r2SCAN predicts that GaBiSeO₆ (space group P312) has a CBM effective mass of 0.77 m₀.
r2SCAN+D3(BJ) predicts that InSnO3 (space group P-31m) has a CBM effective mass of 0.23 m₀.
MGGAC predicts that CS₂ (carbon bisulfide) (space group Pa3̄) has a CBM effective mass of 2.25 m₀.
r2SCAN gives orthorhombic lanthanum orthotantalate (sheared by +0.75% between the [001] and [100] axes) a CBM effective mass of 1.52 m₀.
LDA predicts that C10H8N6 (space group P21) (at 1 GPa) (remark: doubtful) has a CBM effective mass of 4.34 m₀.
r2SCAN+D3(BJ) gives C₈H₁₀N₁₄O₄ (space group P1̄) (+2% equibiaxial strain in (001)) (remark: doubtful) a CBM effective mass of 4.19 m₀.
PBEsol+D3 gives Al₆Te₂Se₃S (space group P3m1) (-2% equibiaxial strain in (0001)) a CBM effective mass of 0.46 m₀.
rVV10 predicts that C2H6N10S2 (space group P-1) (remark: doubtful: two programs disagree under rVV10) has a CBM effective mass of 2.92 m₀.
HSE06+D3 predicts that C₁₀H₁₀O₄Te₂ (space group P1̄) (pressure: 0.5 GPa) has a CBM effective mass of 1.19 m₀.
MGGAC predicts that AtIBr₂ (space group Cmc2₁) (remark: doubtful) has a CBM effective mass of 0.26 m₀.
r2SCAN predicts that CsPbBr₃ (caesium lead bromide) (space group P4/mbm) (uniaxial strain ∥ [001]: -1%) has a CBM effective mass of 0.24 m₀.
r2SCAN+D3(BJ) gives YbOCl (ytterbium oxide chloride) (space group R3̄m) a CBM effective mass of 1.27 m₀.
rev-vdW-DF2+U gives Bi₂Cd₃S₂Cl₈ (space group C2/m) a CBM effective mass of 0.74 m₀.
LDA predicts that Ca₂Cs₄Cl₄IBr₃ (space group Amm2) (uniaxial strain ∥ [010]: -0.5%) has a CBM effective mass of 0.35 m₀.
r2SCAN predicts that TiSn₂O₄ (space group P4₂/mbc) (uniaxial strain ∥ [110]: +1.5%) has a CBM effective mass of 1.31 m₀.
rSCAN gives TaBiCa₂O₆ (space group Amm2) a CBM effective mass of 0.84 m₀.